Task: estimate the r2SCAN with HSE06 band edges result for a vacant yttrium site (Va_Y) in YBiO4 in P2/c, no. 13.
Answer: zero-phonon line (ZPL) for electron capture at q = +2 1.16 eV, d_FC (electron capture, initial charge state +2) 0.73 eV, average phonon energy ⟨ħω⟩ for electron trapping at a defect of charge +2 52 meV, lower limit of the Huang-Rhys parameter for electron capture at q = +2 13.9 and configuration-coordinate crossing-point barrier for electron capture by the +2 charge state 0.07 eV